Calculated properties

compound, space group, case, functional, remark, result, expt.
Mo3Ag, Pm-3m, -, vdW-DF2, -, lowest optical phonon at the zone centre (negative if imaginary) 121.2 cm⁻¹, -
AlAs (aluminium arsenide), -, uniaxial strain ∥ [001]: +0.5%, DFT-r2SCAN, -, "hole mass (harmonic mean over directions) 0.267 m_e; energy relative to the unstrained cell 0.141 meV/atom; uniaxial stress, positive in tension 0.413 GPa", -
tetragonal palladium monoxide, P42/mmc, -, RPBE, without LO-TO splitting, highest zone-center phonon 544 cm-1, "highest zone-centre phonon 651 cm⁻¹ (B1g, highest of Raman-active modes only, Raman scattering)"
NbRuSi, F-43m, cell parameters taken from VRuSi, DFT-PBEsol, -, mean distance to the nearest neighbour 2.450 Å; mean distance from the Nb site to its 4 nearest neighbours 2.450 Å, -